tetragonal intermetallic Mn4Fe4Ni (space group I4/mmm) | MEAM (force field) (remark: without LO-TO splitting) | highest zone-center phonon: 262 cm⁻¹
trigonal strontium ruthenium iron sulfide Sr3RuFe2S9 (space group P-3m1) | GGA-PBEsol | formation energy: -0.8 eV per atom
trigonal ZnGeSe (space group P3m1) | HSE06 hybrid DFT | formation energy: 0.0 eV per atom
TaNbCN (space group C2) | SevenNet-l3i5 (machine-learned potential) | shear modulus (Hill average): 108.1 GPa | Young's modulus (Hill average): 288.6 GPa | highest zone-centre vibration of the computed cell: 698.2 cm⁻¹ | energy relative to the C2/m order: -2.032 meV/atom | Poisson's ratio (Hill average): 0.335 | longitudinal speed of sound in a polycrystal: 6.268 km/s
cubic intermetallic LiTiIrSn (space group F-43m), in the LiHfIrSn lattice | GGA-PBEsol | bulk modulus: 113 GPa
tetragonal intermetallic RuIrNi3Al5 (space group P4mm), +1% (001) biaxial strain | PET-OMAD-S (machine-learned potential) | energy relative to the unstrained cell: 2.001 meV/atom | mean in-plane stress, positive in tension: 2.619 GPa
Cu2Pb2PBi3 (space group C2) | GGA-PBEsol | volume: 29 Å³ per atom
monoclinic lead tin zinc telluride Pb2SnZnTe4 (space group Pm) | PET-OMat-S (machine-learned potential) | volume: 39 Å³ per atom